Computed values

PBEsol gives Cu₂CdSiSSe₃ in Cm, monoclinic a formation energy of -0.4 eV/atom.
MACE-MPA-0 (machine-learned potential) gives manganese aluminium boride MAB phase a formation energy of -0.5 eV/atom.
As measured, unstrained As2Se3 (phase not stated) has a smallest direct gap of 2.0 eV (single crystal, 300 K, optical absorption). PBE0 predicts that arsenic(III) selenide (As₂Se₃) in C2/m, monoclinic (-2% [010] uniaxial strain) has a computed smallest direct gap of 1.687 eV.
PBEsol gives Li₂PbSnS₂Se₂ in P4̄2m, tetragonal (P2 ordering, 67% unlike pairs) a volume of 23 Å³/atom.
PBEsol gives NiCo2Pd in P3m1 a magnetic moment of 1.1 μB/atom.
r2SCAN gives GaInPAs in Pmm2 (at 0.5 GPa) a volume of 24 Å³/atom.
MACE-MPA-0 (machine-learned potential) gives NiCrSb₂ in P6₃/mmc, hexagonal (remark: not the ground state) a lowest optical phonon at the zone centre (negative if imaginary) of 47.81 cm⁻¹.
PBEsol gives Sr₃PbO₄ in Pm3̄m, cubic an electron effective mass of 0.31 m_e.
PET-OMat-S (machine-learned potential) predicts that L10 NiFe in P4/mmm, tetragonal ([001], [100] shear strain component = +2.25%) has an energy relative to the unstrained cell of 2.168 meV/atom and a shear stress of 2.751 GPa.
PBEsol+DMFT gives FeCoPt in P6₃/mmc, hexagonal (under an applied pressure of 1.5 GPa) a largest lasting moment of a d shell in the paramagnet of 2.506 μB and a largest instantaneous moment of a d shell of 2.750 μB.
HSE06 gives LiAgIn2Se4 in I-4 an electron effective mass of 0.17 m_e.
HSE06 predicts that Ca2Au2AsSb in P3m1 (+3% biaxial strain in the (0001) plane, other dimensions held) has a density of states within about 0.2 eV of the Fermi level of 0.044 states/eV per atom.